{"formula": "ZnMoO4", "sg": "P2/c", "case": "P substituting for Zn, 1 in 4", "xc": "r²SCAN+rVV10", "remark": "doubtful: it includes the strain energy of another functional's geometry", "energy of substitution [eV]": 1.70}
{"formula": "2H-CuYO₂", "sg": "No. 194", "case": "point defect Bi_{Cu}, 1/8 substitution", "xc": "HSE06", "remark": "doubtful: it includes the strain energy of another functional's geometry", "energy of substitution [eV]": 2.43}
{"formula": "KAcCl4", "sg": "P4/mmm", "case": "Ba substituting for K, 1 in 4", "xc": "BEEF-vdW", "remark": "doubtful: it includes the strain energy of another functional's geometry", "energy of substitution [eV]": 0.55}
{"formula": "Cu₂GeS₃", "sg": "No. 44", "case": "point defect Cd_{Cu}, 1/10 substitution", "xc": "SCAN+rVV10", "remark": "doubtful: it includes the strain energy of another functional's geometry", "energy of substitution [eV]": 0.08}
{"formula": "Cu3AsS4", "sg": "Pmn21", "case": "W substituting for As, 1 in 4", "xc": "PBEsol", "energy of substitution [eV]": -0.66}
{"formula": "ordered Mg₀.₁₂₅Zn₀.₈₇₅S₀.₈₇₅Te₀.₁₂₅", "sg": "No. 1", "case": "point defect Bi_{Zn} (site 3 of 7), 1/14 substitution", "xc": "r2SCAN", "energy of substitution [eV]": 3.34}
{"formula": "RhPt2ZnO6", "sg": "Cmmm", "case": "Cu substituting for Pt, 1 in 6", "xc": "PET-OMat-S (machine-learned potential)", "energy of substitution [eV]": 0.47}
{"formula": "C40 WSi₂", "case": "point defect Ir_{W}, 1/9 substitution", "xc": "N12", "remark": "doubtful: it includes the strain energy of another functional's geometry", "energy of substitution [eV]": 1.42}
{"formula": "WCa₃O₆", "sg": "No. 148", "case": "point defect S_{O} (site 2 of 2), 1/24 substitution", "xc": "LDA", "remark": "doubtful: it includes the strain energy of another functional's geometry", "energy of substitution [eV]": 3.36}
{"formula": "Al₃NbTi₂", "sg": "No. 65", "case": "point defect In_{Al} (next to 4 Al, 2 Nb and 6 Ti), 1/18 substitution", "xc": "HSE06", "energy of substitution [eV]": 0.59}
{"formula": "Y6In2CO", "sg": "Fm-3m", "case": "N substituting for O, 1 in 4", "xc": "MACE-MPA-0 (machine-learned potential)", "energy of substitution [eV]": 2.57}
{"formula": "FeCo2Ni2", "sg": "I4mm", "case": "Ru substituting for Co (next to 8 Co and 4 Fe), 1 in 18", "xc": "r2SCAN", "energy of substitution [eV]": 0.66}
{"formula": "TaW4Mo3", "sg": "Pmmm", "case": "Cr substituting for Mo (site 1 of 2), 1 in 12", "xc": "r2SCAN", "energy of substitution [eV]": 0.67}
{"formula": "FeTiP", "sg": "No. 189", "case": "point defect S_{P} (next to 3 Fe and 6 Ti), 1/9 substitution", "xc": "r²SCAN+SOC", "energy of substitution [eV]": 0.47}
{"formula": "AlIr₅", "sg": "No. 65", "case": "point defect Pt_{Ir} (site 1 of 3), 1/30 substitution", "xc": "PBEsol", "energy of substitution [eV]": -0.29}
{"formula": "Ga₂InSb₃", "sg": "No. 156", "case": "point defect Sn_{Sb} (site 3 of 6), 1/18 substitution", "xc": "optB86b-vdW", "remark": "doubtful: it includes the strain energy of another functional's geometry", "energy of substitution [eV]": 0.45}
{"formula": "L-Mg₂NF", "case": "point defect As_{N}, 1/10 substitution", "xc": "PBEsol", "remark": "doubtful: two programs disagree under PBEsol", "energy of substitution [eV]": 3.07}
{"formula": "LaCu2Bi2S2O4", "sg": "C2/m", "case": "I substituting for S, 1 in 8", "xc": "SG4", "remark": "doubtful: it includes the strain energy of another functional's geometry", "energy of substitution [eV]": -0.37}
{"formula": "ZrS₃", "sg": "No. 11", "case": "point defect Ga_{S} (site 2 of 3), 1/36 substitution", "xc": "optB88-vdW", "remark": "doubtful: it includes the strain energy of another functional's geometry", "energy of substitution [eV]": 1.27}
{"formula": "ZrV2O7", "sg": "Pa-3", "case": "Ti substituting for Zr, 1 in 4", "xc": "r²SCAN+rVV10", "energy of substitution [eV]": 1.37}
{"formula": "AlZn₃", "sg": "No. 139", "case": "point defect Ge_{Al}, 1/8 substitution", "xc": "AM05", "remark": "doubtful: it includes the strain energy of another functional's geometry", "energy of substitution [eV]": 0.29}
{"formula": "rhombohedral MoB₂", "case": "point defect Pb_{Mo}, 1/8 substitution", "xc": "PBEsol", "energy of substitution [eV]": 7.26}
{"formula": "ZnCd₅SeTe₅", "sg": "No. 8", "case": "point defect P_{Te} (site 1 of 5), 1/15 substitution", "xc": "HSE06", "remark": "doubtful: it includes the strain energy of another functional's geometry", "energy of substitution [eV]": 1.98}
{"formula": "Hf3Si2", "sg": "P4/mbm", "case": "Ni substituting for Hf (4-fold site), 1 in 18", "xc": "AM05", "remark": "doubtful: it includes the strain energy of another functional's geometry", "energy of substitution [eV]": 1.41}
{"formula": "La₄Sr", "sg": "No. 139", "case": "point defect Ta_{Sr}, 1/5 substitution", "xc": "r2SCAN", "energy of substitution [eV]": 2.49}
{"formula": "ordered In₀.₈₇₅Ga₀.₁₂₅Se₀.₇₅S₀.₂₅", "sg": "No. 6", "case": "point defect Cl_{S} (site 2 of 2), 1/4 substitution", "xc": "HSE06+D3(BJ)", "energy of substitution [eV]": 0.93}
{"formula": "SiS₂", "sg": "No. 14", "case": "point defect Bi_{Si}, 1/12 substitution", "xc": "SevenNet-0+D3(BJ) (machine-learned potential)", "energy of substitution [eV]": 2.05}
{"formula": "Cu₅Sc", "sg": "No. 216", "case": "point defect Ti_{Sc}, 1/4 substitution", "xc": "PBEsol", "energy of substitution [eV]": 0.86}
{"formula": "SnMgO₂", "sg": "No. 25", "case": "point defect Sb_{Sn} (site 1 of 2), 1/6 substitution", "xc": "SCAN+rVV10", "remark": "doubtful", "energy of substitution [eV]": 1.45}
{"formula": "Pd₄Pt₃Hf", "sg": "No. 12", "case": "point defect Ti_{Hf}, 1/4 substitution", "xc": "PET-OMat-S (machine-learned potential)", "energy of substitution [eV]": 0.90}
{"formula": "stannite SnZnAg₂S₄", "case": "point defect Mg_{Sn}, 1/4 substitution", "xc": "PET-OMat-S (machine-learned potential)", "energy of substitution [eV]": -0.60}
{"formula": "Sb₂Se₂Te", "sg": "No. 166", "case": "point defect Br_{Te}, 1/7 substitution", "xc": "optB88-vdW", "remark": "doubtful: it includes the strain energy of another functional's geometry", "energy of substitution [eV]": -0.69}